Compound	Case	Theory	Remark	Vertical photoluminescence energy for hole capture at charge -1 [eV]
monoclinic HfO₂	interstitial nickel atom (Niᵢ), net spin 0 μB at charge 0 and 1 μB at charge -1	DFT-HSE06	one charge is never the lowest (negative U); the host also self-traps holes; such energies were too low in their lab check	4.25